When ordered Sn₂Cd₀.₅Hg₀.₅SeTe₂ (space group C2, monoclinic) is calculated with HSE06 (remark: doubtful: it includes the strain energy of another functional's geometry), the energy of mixing from Sn2HgSeTe2 and Sn2CdSeTe2 in the Imm2 structure is 3.732 meV/atom.